First-principles data

When IrPZr (P2<sub>1</sub>/m) is calculated with r2SCAN meta-GGA, the average Bader volume of Zr is 12.7 Å3, the average Bader volume of Ir is 18.3 Å3 and the average Bader volume of P is 15.3 Å3. When FLa<sub>6</sub>NSn<sub>2</sub> (Fm-3m) is calculated with r²SCAN+rVV10, the average Bader volume of La is 25.3 Å3, the average Bader volume of Sn is 43.0 Å3, the average Bader volume of N is 13.3 Å3 and the average Bader volume of F is 10.9 Å3. We ran r2SCAN meta-GGA on Ge<sub>2</sub>NiRhSr (P4/nmm) and found that its average Bader volume of Sr is 17.1 Å3, its average Bader volume of Rh is 19.5 Å3, its average Bader volume of Ni is 15.9 Å3 and its average Bader volume of Ge is 18.3 Å3. We ran r2SCAN meta-GGA on Mg<sub>3</sub>MnPd<sub>12</sub> (P4/mmm) and found that its average Bader volume of Mg is 5.3 Å3, its average Bader volume of Mn is 10.8 Å3 and its average Bader volume of Pd is 17.9 Å3. When Sc6CuZn5 (Cmmm) is calculated with r2SCAN meta-GGA, the average Bader volume of Sc is 12.2 Å3, the average Bader volume of Cu is 23.9 Å3 and the average Bader volume of Zn is 24.4 Å3. We ran r²SCAN+rVV10 on Mo<sub>2</sub>S<sub>2</sub>SeTe (P3m1) and found that its average Bader volume of Mo is 13.7 Å3, its average Bader volume of Te is 26.9 Å3, its average Bader volume of Se is 23.8 Å3 and its average Bader volume of S is 22.1 Å3. When CeRh2Sn (Amm2) is calculated with r2SCAN meta-GGA, the average Bader volume of Ce is 18.4 Å3, the average Bader volume of Rh is 19.3 Å3 and the average Bader volume of Sn is 20.1 Å3. We ran r2SCAN meta-GGA on La<sub>5</sub>Mg<sub>6</sub>Sr (Immm) and found that its average Bader volume of Sr is 23.6 Å3, its average Bader volume of La is 33.8 Å3 and its average Bader volume of Mg is 32.5 Å3.